DFT results

DFT (PBEsol) run on AlB2 in P6/mmm finished: volume = 8.5 Å3/atom
hybrid DFT (HSE06) run on CaIn2SnO6 in R3, (10-10) plane strained biaxially by +0.75% finished: calculated direct band gap = 3.347 eV
r2SCAN+rVV10 run on PbCdSe2 in P3m1 finished: directionally averaged hole effective mass (harmonic mean) = 0.871 m_0
SevenNet-l3i5 (machine-learned potential) run on AuBiF4 in I41/amd finished: volume = 16.0 Å3/atom
optB86b-vdW run on TiCo2Al2 in I4/mmm, at a pressure of 2 GPa finished: volume = 13.0 Å3/atom
vdW-DF-cx run on 2H-MoTe2 in P63/mmc, +1.2% shear strain between [11-20] and [0001] finished: frequency of the lowest Γ-point optical mode (negative values denote imaginary frequencies) = 21.12 cm^-1
CHGNet 0.3.0 (machine-learned potential) run on hexagonal MgB2, sheared by +4.5% between the [1-100] and [11-20] axes (remark: without LO-TO splitting) finished: highest Γ-point phonon frequency = 530 cm^-1
DFT (PBEsol) run on MgHgSn2P4 in I-4, uniaxial strain ε = -1.6% along [001] (remark: without LO-TO splitting) finished: highest Γ-point phonon frequency = 362 cm^-1
hybrid DFT (HSE06) run on In2SnTe2S3 in P1 (remark: doubtful: it includes the strain energy of another functional's geometry) finished: formation enthalpy = -0.38 eV atom⁻¹
DFT (PBEsol) run on Cd2SiGePSbAs2 in P1 finished: incompressibility = 62 GPa
DFT (PBEsol) run on MgHf2C in P63/mmc, in the unit cell of MgTi2C finished: mean density of states in a window of roughly ±0.2 eV centred on EF = 0.747 states/eV per atom
HISS+SOC run on La4PAsSb2 in P2/m finished: volume = 31.7 Å3/atom